When a 2D sheet of B6 C3 S2 Se1 is calculated with DFT (LDA), the electron effective mass is 0.48 m₀.
When orthorhombic Ni1 Pd1 Si2 (space group #31) is calculated with r²SCAN+rVV10, the atomic volume is 13 Å³/atom.